{"compound": "w-ZnO:Ca with Ca at 8.33% of cation sites", "system": "(0001) film at -2% biaxial strain, one quasi-random Zn44Ca4O48 cell", "method": "r²SCAN+rVV10", "remark": "not checked against measurements", "clamped static relative permittivity perpendicular to the c axis": 8.32, "ε∥(0) for E ∥ c at fixed strain": 9.08}
{"compound": "reactant-side complex (gas-phase ligand exchange, MoO2I2 + AlH3 → MoH(O)2I + AlH2I)", "system": "singlet", "method": "ωB97M-V//ωB97X-D3(BJ)", "remark": "not checked against measurements", "enthalpy minus the summed enthalpies of the isolated reactants, all at 298 K [kJ mol⁻¹]": -79.0}
{"compound": "hexagonal Lu2Ni12P7", "space_group": "P-6", "system": "r2SCAN structure", "method": "LAK", "vF (Fermi-surface average) [×10⁵ m/s]": 2.15}
{"compound": "amorphous oxide of In and Ga in the atomic ratio 1:1", "system": "In atom (bonded to 5 O at 2.05 to 2.19 Å) (the lower in coupling of 2 such), defect-free, quenched sample 3", "method": "r²SCAN with semicore states", "remark": "such values missed their lab check, which had only other elements; a learned potential made the glass", "¹¹⁵In quadrupolar coupling constant C_Q [MHz]": -218}
{"compound": "a-Si3N4 with 4.3 NH2/nm² and 4.3 NH/nm²", "system": "Si atom (in C3H9Si; bonded to 3 C, and to N of the surface) of the adsorbed product of the step N-H* + SiMe3(NMe2) → N-SiMe3* + HNMe2, coverage 0.86 per nm²", "method": "r²SCAN+rVV10", "remark": "one small patch, and a learned potential made the glass; the surface is metastable, as it has a lower form; the product may have lower forms", "shortest Si-C bond distance [Å]": 1.87, "max. Si-C bond distance [Å]": 1.88, "Si(adsorbate)-N(surface) bond distance [Å]": 1.72, "vertical position with respect to the top non-H surface atom prior to adsorption [Å]": 0.7}
{"compound": "orthorhombic Ga", "space_group": "Cmcm", "method": "LAK", "remark": "not checked against measurements; the lattice has imaginary phonons at 295 K in one or more functionals", "ballistic-limit conductance per cross-sectional area, current crossing the (111) plane [×10¹⁵ S/m²]": 1.05, "average Sharvin conductance per unit area over all plane orientations [×10¹⁵ S/m²]": 1.02}
{"compound": "α-Al2O3", "space_group": "R-3c", "system": "point defect As(O), charge +5, As relaxed off the site, like an interstitial beside a vacancy, no free-carrier scattering, 1e20 defects/cm³", "method": "r²SCAN + T-matrix and Boltzmann transport", "remark": "this method missed its lab check on dopants that give free carriers; the defect's scattering is probably a little low", "average inverse relaxation time for phonon-defect scattering at 2 THz [ns⁻¹]": 120, "average inverse relaxation time for phonon-defect scattering at 3 THz [ns⁻¹]": 200, "average inverse relaxation time for phonon-defect scattering at 4 THz [ns⁻¹]": 190, "average inverse relaxation time for phonon-defect scattering at 6 THz [ns⁻¹]": 340, "average inverse relaxation time for phonon-defect scattering at 8 THz [ns⁻¹]": 350, "average inverse relaxation time for phonon-defect scattering at 12 THz [ns⁻¹]": 310}
{"compound": "brookite TiO2 with 5 Hf for Ti in 8 formula units", "system": "one quasi-random cell, stress-free, space group P1", "method": "HSE06 on r²SCAN+rVV10 geometries", "remark": "not checked against measurements; the brookite cell's phonons weren't tested", "computed Eg [eV]": 4.6}
{"compound": "a bilayer of α-In2Se3-type In2S3 (fourfold side down) on α-In2Se3-type In2S3 (fourfold side up) in AcBbA BaAcB stacking", "system": "sites lettered from the bottom, anions in capitals", "method": "rev-vdW-DF2", "remark": "not checked against measurements; a layer's own planes slip at some shifts, so it may keep its form only by symmetry", "interlayer shear mode of rigid layers [cm-1]": 13.7, "rigid-layer LBM frequency [cm-1]": 26.1}
{"compound": "amorphous In-Zn oxide (In:Zn = 1:2)", "system": "O atom (neighbours Zn at 1.96 Å (which has 4 O), Zn at 2.00 Å (5 O), In at 2.19 Å (6 O), In at 2.31 Å (6 O); H at 2.23 Å; 2.23 Å from the defect) at interstitial H (charge 0; as H on metal; nearest metals Zn at 1.7 Å, In at 2.1 Å, In at 2.5 Å, Zn at 2.9 Å and Zn at 3.0 Å)", "method": "r²SCAN", "remark": "a learned potential made the glass; the structure isn't a minimum in HSE06; this form is never the stable one in HSE06", "spin-up minus spin-down s-electron count in the atomic PAW sphere [electrons]": 0.005, "atomic p spin population (PAW sphere) [electrons]": 0.137}
{"compound": "bare tungsten(110)", "system": "reaction [C5H14NSi]* + Si2Cl6 → Cl* + [C5H14NSi]Si(SiCl3)Cl2* at a full inhibitor layer of (dimethylamino)trimethylsilane (bound by SiMe3(NMe2) → SiC5H14N* + ½ H2; 2.0 per nm²), 1.48 nm² cell", "method": "rev-vdW-DF2//r²SCAN+rVV10", "remark": "not checked against measurements; an unconfirmed saddle", "apparent barrier (transition state vs. separated reactants) [eV]": 0.56, "ETS − EIS, with the adsorbed state as initial state (IS) [eV]": 0.99}
{"compound": "the gas-phase dissociative ionization e⁻ + ClF → Cl + F⁺ + 2 e⁻", "method": "ωB97M-V//ωB97X-D3(BJ)", "remark": "not checked against measurements", "thermodynamic energy threshold E_thr at 0 K [eV]": 20.07}
{"compound": "second transition state in the aqueous cleavage of the Si-Si bond of Si(SiH3)(CH3)(OH)-SiH3 (a cluster model of silicon with carbon) by HF2⁻", "system": "3 further explicit waters, etchant at 1 mol/L, associative path; at this point: Si-Si breaks", "method": "ωB97M-V/SMD//B3LYP-D4", "Wiberg bond order (WBO) of the silicon–silicon bond to the leaving group": 0.21, "q_IAO(central Si) [e]": 1.38, "IAO partial charge of the leaving silicon atom [e]": -0.23}
{"compound": "bare m-ZrO2(-111) surface", "system": "reaction Zr(OCH3)* + CH3OH(g) → Zr(OCH3)2* + H* (on O) at a top Zr atom (originally bonded to 6 O), 1.33 nm² cell", "method": "rev-vdW-DF2//r²SCAN+rVV10", "remark": "not checked against measurements", "ΔE_uptake of the ligand [eV]": -1.29}
{"compound": "amorphous SiO2 with 4.1 Si-CH3 per nm²", "system": "etch step (*O)3Si(CH3) + HF(g) → (*O)2SiF(CH3) + *OH (HF breaking the Si-O back bond), at the Si that starts bonded to O at 1.62, O at 1.64, O at 1.67 and C at 1.85 Å, whose 1.62 Å bond breaks, 1.45 nm² cell", "method": "r²SCAN+rVV10", "remark": "not checked against measurements; may include the release of crowding strain; one patch of a glass that a learned potential made; one site of one small amorphous model", "energy change on forming the product from the separated reactants [eV]": -0.21}
{"compound": "Mo", "space_group": "Im-3m", "system": "under a constant hydrostatic tension of 2 GPa", "experiment": "Mo (Im-3m) at ambient pressure: a = 3.15 Å", "method": "RPBE", "unit cell dimension a [Å]": 3.184}
{"compound": "interstitial oxygen in amorphous indium gallium oxide (In:Ga = 3:1)", "system": "charge -1, with O bonded to In at 2.19 Å, In at 2.31 Å, In at 2.31 Å, In at 2.51 Å", "method": "r²SCAN", "remark": "a learned potential made the glass", "net atomic charge of that O from Bader analysis [e]": -1.01}
{"compound": "gaseous SnCl3(NEtMe)", "system": "name: trichloro(ethylmethylamido)tin", "method": "ωB97M-V//ωB97X-D3(BJ)", "remark": "the ion is at best metastable", "ΔE for cation relaxation from the neutral equilibrium structure [eV]": -0.68}
{"compound": "H(ads) on Ru(0001) predosed with O to 10.1 atoms per nm²", "system": "1.59 nm² cell", "method": "rev-vdW-DF2", "shortest interfacial H–Ru bond, adsorbate H to surface Ru [Å]": 1.89}
{"compound": "(2×1)-reconstructed Si0.5Ge0.5(100) with each dimer atom capped by a single Cl", "system": "surface Si atom (bonded to Cl, 2 Si and Ge; 2.1 Å below the surface's top heavy atom)", "method": "r²SCAN+rVV10", "remark": "one random arrangement of the alloy", "bond length d(Si-Cl) [Å]": 2.05, "min. Si-Si bond distance [Å]": 2.35, "longest Si-Si bond distance [Å]": 2.36, "bond length d(Si-Ge) [Å]": 2.47}
{"compound": "gas-phase reaction AlH2(MeCp) → AlH + MeCpH", "system": "MeCpH: 1-methylcyclopentadiene", "method": "r²SCAN+rVV10//PBE0-D3(BJ)", "remark": "not checked against measurements", "ΔH_rxn at 298 K [kJ mol⁻¹]": 234.2}
{"compound": "diamond-cubic Ge", "space_group": "Fd-3m", "system": "Ru on Ge's site, net spin 0 μB at charge 0 and 1 μB at charge -1", "method": "DD-r²SCAN", "remark": "one charge would lose its carrier to a band; from an extrapolated curve; such barriers missed their lab check, and real ones can be far lower", "classical barrier to hole trapping by the defect in charge state -1, from configuration-coordinate curves [eV]": 2.17}
{"compound": "Al-doped rutile TiO2 with 1 Al replacing Ti and 1 interstitial Li per 16 formula units", "system": "lowest arrangement found, stress-free, space group Cm, the ideal rutile cell's axes a ≤ b, single domain at 0 K and fixed strain", "method": "r²SCAN+rVV10 with PBEsol's Born charges and ε∞", "remark": "this method missed its lab check; the rutile cell can't hold a distortion that may lower it; undoped rutile TiO2 comes out much too soft", "lowest principal static dielectric constant": 77.2, "principal static dielectric constant ε2 (ε1 ≤ ε2 ≤ ε3)": 88.6, "static relative permittivity εr (maximum principal value)": 142}
{"compound": "H-terminated Si(110) except at the reaction site", "system": "reaction SiH2Cl2(g) → SiH2Cl* + Cl* (dissociative adsorption) at two top atoms that surface each other across a trough (bare Si and bare Si), 1.25 nm² cell", "method": "r²SCAN+rVV10", "zero-point energy correction to the activation energy from the adsorbed state [eV]": -0.01, "ZPE contribution to the saddle-point energy relative to the separated reactants [eV]": 0.00, "change in the pre-reaction adsorption energy on including ZPE [eV]": 0.01, "ΔZPE of reaction (separated reactants → product) [eV]": 0.04}